First-principles data

[r2SCAN-D4//ωB97X-D3(BJ)] Cl atom elimination from SiF2ClBr upon gas-phase electron capture to leave the SiF2Br⁻ anion (remark: not checked against measurements): thermochemical threshold at 0 K = 2.22 eV
[PBEsol + harmonic transition-state theory on rescaled r2SCAN geometries and vibrations] rhodium aluminide (Pm-3m), H_i diffusion, without tunneling correction (remark: not checked against measurements): log₁₀ D (D in m²/s) at 100 °C = -11.7, log₁₀ D (D in m²/s) at 400 °C = -9.4, log₁₀ D (D in m²/s) at 800 °C = -8.4, Arrhenius activation energy E_a of diffusion at 400 °C = 0.38 eV, log10 of the diffusion pre-exponential factor D_0 (m²/s) at 400 °C = -6.6
[rev-vdW-DF2 with spin-orbit coupling] a 5-layer stack of MoS2 in AbA BcB CaC BcB AbA stacking, sites lettered from the bottom, anions in capitals (remark: not checked against measurements): mean electrostatic potential at the atomic positions in layer 2 referenced to that in layer 1 (bottom layer counted first) = -52.8 mV, mean electrostatic potential at the atomic positions in layer 3 referenced to that in layer 2 (bottom layer counted first) = -61.2 mV, mean electrostatic potential at the atomic positions in layer 4 referenced to that in layer 3 (bottom layer counted first) = 61.2 mV, mean electrostatic potential at the atomic positions in layer 5 referenced to that in layer 4 (bottom layer counted first) = 52.8 mV
[rev-vdW-DF2] adsorbed ruthenium cluster of 5 atoms on single-layer WSe2, lowest-energy isomer identified, without surface reaction (remark: the same calculation in r2SCAN+rVV10 missed its lab check): −E_form per atom of the adsorbed cluster, relative to isolated adatoms (positive = stable) = 1.67 eV, energy cost of splitting off one atom as an isolated adatom = 2.62 eV, energy per atom above the bulk-metal reference = 2.97 eV, average energy per atom needed to remove all atoms of the cluster from the surface to vacuum as free atoms = 4.19 eV
[DD-PBE0 on HSE06 geometries] α-quartz silicon dioxide (P3221), Al–B defect pair (AlSi–BSi), charge -1, spin 1/2, about C1 symmetry, nucleus: Si with 4 O at 1.60 to 1.62 Å, 3.61 Å from the atom with the most spin (remark: HSE06, which gave the structure, may spread the hole too far; the isotropic part lacks core polarization): ²⁹Si a_iso = 0.32 MHz, anisotropic ²⁹Si hyperfine constant b (A∥ = a + 2b) = -0.57 MHz
[HSE06 + transition-state theory with a kT/h prefactor] near-interface O vacancy in HfO2/SiO2/strained Si0.75Ge0.25(001) (in-plane lattice constant of Si), 1.2 Å into the amorphous SiO2 from interface 1, the upper (001) face of Si0.75Ge0.25 against SiO2, total charge 0, reaction: Si-Si + H2 → Si-H + H-Si (remark: one path at one site in one model; not checked against measurements): decadic logarithm of the forward rate constant in 1/s, corrected for zero-point energy, at 125 °C = -12.8, decadic logarithm of the forward rate constant in 1/s, corrected for zero-point energy, at 400 °C = -2.1, log10 of the ZPE-corrected reverse rate constant in s⁻¹ at 125 °C = -27.1, log10 of the ZPE-corrected reverse rate constant in s⁻¹ at 400 °C = -10.5
[r2SCAN+rVV10] Si2Cl6 adsorbed on hydroxylated monoclinic HfO2(-111), with 2.3 terminal OH and 2.3 bridging OH per nm², coverage 0.76 per nm², intact (remark: partly dissociated, with a bond stretched by over 18%; at best metastable, as a reacted form is lower in r2SCAN+rVV10): closest bonding distance of adsorbate Cl to surface Hf = 2.61 Å, closest bonding distance of adsorbate Si to surface O = 1.72 Å, largest adsorption-induced change in Si-Cl bond length = 0.470 Å, largest change in silicon-silicon bond length on adsorption = 0.035 Å
[DD-r2SCAN] zinc(II) oxide, substitutional Mn impurity at the Zn site (MnZn), net magnetization 4 μB (q = +1), 5 μB (q = 0) (remark: such values missed their lab check): vertical emission energy for recombination of a conduction band electron with the defect in charge state +1 = 0.71 eV, vertical optical transition energy for electron ionization at q = 0 = 3.08 eV, vertical emission energy for recombination of a valence band hole with the defect in charge state 0 = 0.27 eV, vertical optical transition energy for hole ionization at q = +1 = 2.64 eV
[LAK on r2SCAN geometries] ZnO (space group P63mc) doped with 1.2×10²¹ cm⁻³ H (2.78% of the O sublattice), neutral impurities periodically arranged on sites of 3m symmetry, undoped crystal's r2SCAN cell dimensions, no spin-orbit interaction (remark: not checked against measurements; another form is close in energy, and other methods may prefer it): free electrons per dopant = 1
[r2SCAN + spin-orbit coupling + Boltzmann transport with a constant mean free path] hafnium silicide (Hf5Si3) (P63/mcm), after r2SCAN structural relaxation (remark: not checked against measurements): transverse orbital magnetoresistance Δρ/ρ at Bλ = 100 T nm (averaged over three axes) = 2.1 %, transverse orbital magnetoresistance Δρ/ρ at Bλ = 1000 T nm (averaged over three axes) = 42 %, orbital magnetoresistance with field parallel to current (average of three axes, B times mean free path = 100 T nm) = 0.70 %, orbital magnetoresistance with field parallel to current (average of three axes, B times mean free path = 1000 T nm) = 12 %
[LAK on r2SCAN geometries] amorphous InGaZnO4 (cooled at 270 K/ps), O atom (bonded to 1 In, 1 Ga and 1 Zn; 3.95 Å from the defect) at an O vacancy (charge +2; the missing O was bonded to 2 In and 2 Zn; nearest metals In at 2.2 Å, In at 2.4 Å, Zn at 2.7 Å, Zn at 2.9 Å and Zn at 3.1 Å) (remark: such values missed their lab check; a learned potential made the glass): nuclear quadrupole coupling constant C_Q of ¹⁷O = 4.07 MHz
[PBEsol] superlattice built from repeated rutile TiO2/GeO2 (100) bilayers, alternating 3 and 1 cation planes, zero stress, space group P2/m, ideal rutile axes (remark: the same calculation in PBEsol on the r2SCAN+rVV10 structure missed its lab check): a-axis high-frequency permittivity ε_∞ = 6.31, bb component of the electronic dielectric tensor = 6.35, clamped-ion dielectric constant in the c direction = 7.85
[transition-state theory on r2SCAN+rVV10] Cu adatom on pseudomorphic 2 ML Pt/Ir(111) (remark: not checked against measurements; the added element's arrangement is assumed): k_hop per path along the easiest direction (T = 25 °C) = 4e+09 s⁻¹, k_hop per path along the easiest direction (T = 100 °C) = 1.5e+10 s⁻¹, k_hop per path along the easiest direction (T = 250 °C) = 6.3e+10 s⁻¹
[transition-state theory on rev-vdW-DF2//r2SCAN+rVV10] W(110) (clean surface), reaction Hf(NMe2)4 → C8H23HfN4* + H* (by C-H scission; Hf(NMe2)4 = tetrakis(dimethylamido)hafnium) at a full inhibitor layer of trichloro(propyl)silane (bound by Si(nPr)Cl3 → SiC3H7* + 3 Cl*; 1.3 per nm²), lateral cell area 1.48 nm², under 10 Pa of gas (remark: not checked against measurements; the inhibitors move aside, over an unknown barrier; with estimated vibrations): log k (base 10, k in s⁻¹) for the surface reaction from the adsorbed state at 250 °C = 4.9
[r2SCAN ΔSCF on r2SCAN+rVV10 geometries] amorphous Al2O3 with 7.2 OH groups/nm², Br atom (no bond to the surface; accepting 3 H bonds from O) of reacted HBr (split into Br (with no bond to the surface) and H (on O)), adsorbed at a surface density of 0.90 × 10¹⁴ per cm² (remark: its lab check passed, but had no case like this; one small patch, and a learned potential made the glass; the surface is metastable, as it has a lower form; other products may be lower): Br 3d5/2 XPS peak position on a binding-energy scale zeroed at the adsorbate-free surface's vacuum level and calibrated with one measured line = 73.51 eV
[PBEsol (partly with r2SCAN force constants) + T-matrix and Boltzmann transport] diamond (carbon), substitutional F atom (FC), +2 charge state with 1 unpaired e⁻, excluding scattering by free carriers (remark: the same calculation in r2SCAN missed its lab check on dopants that give free carriers; leaves out scattering by the defect's spin or reorientation; from a small supercell, whose images affect the defect strongly; rough, as a distortion around the defect is nearly unstable; rough, as it relaxed to another structure than r2SCAN's; that move may be an artifact of one k-point): k_L (300 K, defect conc. 1e17 cm⁻³) = 2300 W/m·K, lattice thermal conductivity at room temperature for a defect concentration of 1 × 10¹⁸ cm⁻³ = 2190 W/m·K, κ_lat(300 K) at a defect concentration of 1×10¹⁹ cm⁻³ = 1600 W/m·K, phonon thermal conductivity at room temperature and a defect density of 1 × 10²⁰ cm⁻³ = 631 W/m·K
[r2SCAN+rVV10] OH-covered wurtzite CoO(0001) (5.7 bridging OH/nm²) as a model for the native oxide on Co, tetrakis(dimethylamido)molybdenum adsorbed, surface cell area 1.40 nm² (remark: an electron probably moves on adsorption; includes a rearrangement of the surface): shortest distance from the molecule's Mo to the surface's O = 2.11 Å, shortest distance from the molecule's N to the surface's Co = 2.06 Å, maximum adsorption-induced Mo–N bond stretching in the molecule = 16 %, adsorbate net charge from Bader analysis = 0.47 e
[RPBE] diffusion of V_Ru along the Σ3 (111) symmetric tilt grain boundary with a [1-10] tilt axis in CsCl-type RuAl (remark: not checked against measurements): barrier height for diffusive migration along [1-10] = 1.89 eV, barrier height for diffusive migration along [11-2] = 1.89 eV, lowest activation energy for migration along the boundary minus that in the bulk = -0.07 eV, migration barrier in the easiest direction minus the bulk's, plus the segregation energy = -0.71 eV
[RPBE ΔSCF on r2SCAN+rVV10 geometries] bare TiN(100), N atom (bonded to 2 C and Zr, and to Ti of the surface; one of 3 alike) of intact adsorbed Zr(NMe2)4, coverage 0.86 per nm² (remark: its lab check passed, but had no case like this; the hole is probably overscreened in this small cell): N 1s BE (vs. E_F, one-point calibration to experiment) = 399.07 eV, E_B(N 1s) − E_B(substrate N 1s) = 1.85 eV
[r2SCAN-D4//ωB97X-D3(BJ)] gas-phase dissociation Fe(CO)3(SMe2) → Fe(CO)2(SMe2) + CO (remark: not checked against measurements; a ground state's spin is unsure): dissociation energy at 0 K = 1.80 eV
[r2SCAN+rVV10] Cu(111) (clean surface), reaction [C5H9O2]* + Hf(NMe2)4 → NMe2* + [C5H9O2]Hf(NMe2)3* (Hf(NMe2)4 = tetrakis(dimethylamido)hafnium) at a full inhibitor layer of pivalic acid (bound by tBuCOOH → C5H9O2* + ½ H2; 3.4 per nm²), less one molecule per cell,, surface cell area 1.48 nm² (remark: an unconfirmed saddle): interatomic distance between the reacting hafnium and oxygen atoms at the transition state = 2.07 Å, interatomic distance between the reacting hafnium and nitrogen atoms at the transition state = 3.16 Å, interatomic distance between the reacting nitrogen and copper atoms at the transition state = 2.02 Å
[ωB97M(2) with measured sublimation enthalpies] the reaction RhH(CO)4(g) + 2 O2(g) → Rh(s) + 4 CO2(g) + 1/2 H2(g) (remark: the same calculation in ωB97M-V missed its lab check): heat of reaction at 298 K (ΔH) = -10.26 eV
[HISS] N-for-O substitution in amorphous In-Ga oxide with 1 In to every 5 Ga, on a threefold-coordinated O site with Ga neighbors at 1.85, 1.90 and 1.91 Å in the pristine host (remark: a learned potential made the glass; not checked against measurements, and a related check on crystals missed; one site in one model): reaction energy for filling the oxygen vacancy with ½N2 (charge state 0 → -1, Fermi level at the CBM, negative if favorable) = -2.61 eV, reaction energy for filling the oxygen vacancy with ½N2 (charge state +2 → -1, Fermi level at the CBM, negative if favorable) = -3.96 eV
[r2SCAN] interstitially incorporated Tl in amorphous SiO2, q = +1, mean over supercells (remark: this method missed its lab check; a learned potential made the glass): barrier for 10 Å migration out of its deepest site = 0.95 eV
[r2SCAN+rVV10] β-Si3N4(0001) (NH2: 6.0 nm⁻², NH: 6.0 nm⁻²), band of the wag of NH2 bonded to Mo and Si (mixed with the twist of NH2 bonded to Mo and Si; one mode per cell) at the reacting site after the step Mo(CO)6 → Mo(CO)5* + CO, 1.5 nm² surface cell (remark: not checked against measurements; the product may have lower forms): IR intensity per cell with the field normal to the surface = 48 km/mol
[rev-vdW-DF2] bare monoclinic WO3(001), ordered monolayer of the carboxylic acid C12H24O3 (R-COOH → RCOO* + H*, R = 11-hydroxyundecyl, H* on a surface anion), 3.69 molecules per nm², 2 per cell (remark: protons moved, so the layer isn't quite the equation's product): tail gauche bond count = 0 per cell, mean number of adsorbate–substrate bonds = 1 per molecule, mean O_ads–W_surf bond length = 2.24 Å
[r2SCAN] O vacancy near the amorphous HfO2/amorphous In2O3 interface, 0.3 Å into the amorphous In2O3 from interface 2, total charge +1, reaction: H in the O vacancy → the vacancy + H on a nearby anion (remark: one path at one site in one model; the products have a lower arrangement; not checked against measurements): reverse barrier = 0.62 eV, reaction energy = 0.69 eV
[r2SCAN with HSE06 band edges] ZrO2 (Pca21), S on O's site, on the 4a site with 3 Zr + 1 O neighbours at a mean 2.23 Å: zero-phonon line energy E_ZPL for capture of an electron by the defect with charge +2 = 3.31 eV, lattice reorganization energy λ (e⁻ capture, initial q = +2) = 2.62 eV, average phonon energy for electron capture in charge state +2 = 40 meV, Huang–Rhys factor S (lower bound, electron capture, q = +2) = 65.8, configuration-coordinate crossing-point barrier for electron capture by the +2 charge state = 0.04 eV
[r2SCAN] a-In-Zn-O (cation ratio In:Zn = 1:1), In atom (bonded to 6 O; 3.64 Å from the defect) at interstitial H (charge -1; as a hydroxyl; nearest metals Zn at 2.0 Å, In at 2.4 Å, In at 2.7 Å, In at 2.7 Å and In at 3.0 Å) (remark: not checked against measurements; a learned potential made the glass; metals trap two of the electrons, and in HSE06 such forms are almost never as stable as charge +1; without the cell's charged background, about 0.2 eV higher per unit of positive charge; with the core hole its sign may differ): In 1s XPS binding energy shift (initial-state approximation) referenced to the mean of all In sites in the defect-free film = 0.07 eV, In 1s binding energy shift in the initial-state approximation, relative to the same atom without the defect = 0.02 eV
[r2SCAN ΔSCF on r2SCAN+rVV10 geometries] bare Ru(0001), O atom (in CH2O; bonded to C, and to 2 Ru of the surface) of the adsorbed product of the step OMe* → H2C=O* + H* (earlier: OMe is adsorbed alone), coverage 0.99 per nm² (remark: the product may have lower forms): O 1s BE (vs. E_F, one-point calibration to experiment) = 530.59 eV
[ωB97M-V//ωB97X-D3(BJ)] S atom elimination from WSF3 upon gas-phase electron capture to leave the WF3⁻ anion (remark: not checked against measurements): thermochemical threshold at 0 K = 3.57 eV
[r2SCAN] amorphous Ti42C17N41 with one Ti atom replaced by Pd, mean of the per-site values (remark: not checked against measurements; a learned potential made the glass; some hops differ from the host atom's; sites were chosen for an easy hop of the host's atom): solute–vacancy binding energy for an adjacent Ti vacancy (positive = attraction) = -0.05 eV